Within r2SCAN+rVV10, P63mc AlN (11-20) deposited on Fm-3m Mg2Sn (111) is found to have a work of separation of 0.992 J/m², a shortest distance across of 2.05 Å and an interface dipole of 0.202 eV.

Within r2SCAN+rVV10, Fm-3m LiF (100) deposited on P4/nmm LaOF (100), coincidence cell 2 is found to have a work of separation of 0.494 J/m², a shortest distance across of 1.99 Å and an interface dipole of 0.374 eV.

Im-3m Mo (100) deposited on P42/mnm SnO2 (100) was studied in r2SCAN+rVV10 (remark: this method failed a lab check: work of separation), where its work of separation equals 3.47 J/m².

Fm-3m Au (110) deposited on Pm-3m BaZrO3 (110), coincidence cell 2 was studied in r2SCAN+rVV10 (remark: this method failed a lab check: work of separation), where its work of separation equals 1.16 J/m².